Computed values

- wurtzite GaN [P63mc], Al on Ga's site next to Li on Ga's site, charge -1, spin 1/2, about C1 symmetry: PBEsol on HSE06 geometries summed spin population Σρ(Al) 0.00 electrons, summed spin population Σρ(Ga) 0.00 electrons, summed spin population Σρ(Li) 0.01 electrons, summed spin population Σρ(N) 0.98 electrons